α-cristobalite SiO2(101) with 4.9 single silanols per nm², reaction O-H* + VO(OiPr)3 → O-V(OH)(OiPr)3* (addition across a double bond), 1.63 nm² cell; r2SCAN+rVV10 (remark: not checked against measurements); activation barrier relative to the adsorbed state 1.04 eV; apparent activation energy (TS relative to the separated reactants) -0.27 eV; E$_a$,rev 0.44 eV; energetic span δE, max(E$_j$ − E$_i$) with state j after state i 1.04 eV